Simulation summary

| Compound | Space group | System | Method | Remark | Surface energy γ [J/m2] | measured |
|---|---|---|---|---|---|---|
| orthorhombic CuPtFe(100) | Imm2 | film thickness 4.0 Å | PET-OMat-S (machine-learned potential) | - | 1.97 | - |
| tetragonal AlZn4Ti5(110) | P4/mmm | film thickness 4.0 Å | HSE06 | doubtful: it includes the strain energy of another functional's geometry | 1.66 | - |
| orthorhombic BeGeN2(010) | Pna21 | film thickness 14.8 Å | optB86b-vdW | doubtful: it includes the strain energy of another functional's geometry | 2.29 | - |
| WNi8 | I4/mmm | (001) surface, 7.1 Å film | r2SCAN | - | 2.81 | - |
| monoclinic K5H3F2(010) | C2/m | film thickness 3.8 Å | r2SCAN | - | 0.33 | - |
| CaScSe2 | P4/mmm | (110) surface, 8.4 Å film | optPBE-vdW | doubtful: it includes the strain energy of another functional's geometry | 0.49 | - |
| orthorhombic PdMgCa(100) | Pnma | film thickness 14.5 Å | LDA | doubtful: it includes the strain energy of another functional's geometry | 1.15 | - |
| Fe2O3 | R-3c | (0001) surface, 6.6 Å film | rigid-ion Morse (force field) | - | 3.59 | Fe2O3 (R-3c): mean surface energy = 1.35 J/m² (300 K) |
| cubic AlIrRuZr(110) | F-43m | film thickness 4.4 Å | r2SCAN | - | 2.15 | - |
| cubic AlGaGe(110) | F-43m | film thickness 8.8 Å | MACE-MPA-0 (machine-learned potential) | - | 0.48 | - |
| hexagonal Au6Ba2Ge3(10-10) | P-62m | film thickness 6.8 Å | PET-OMAD-S (machine-learned potential) | - | 0.64 | - |
| tetragonal BiCuBa(110) | I41md | film thickness 5.0 Å | HISS | doubtful: it includes the strain energy of another functional's geometry | 0.52 | - |
| tetragonal CuPd6As(100) | I4/mmm | film thickness 6.1 Å | PET-MAD-S 1.6 (machine-learned potential) | - | 1.37 | - |
| tetragonal Ni3B(100) | I-4 | film thickness 8.3 Å | SOGGA | doubtful: it includes the strain energy of another functional's geometry | 2.80 | - |
| tetragonal FeMoTi2(110) | P4/mmm | film thickness 4.3 Å | HISS | doubtful: it includes the strain energy of another functional's geometry | 2.84 | - |
| rhombohedral Mo6V(10-11) | R-3m | film thickness 3.7 Å | SevenNet-0 (machine-learned potential) | - | 3.10 | - |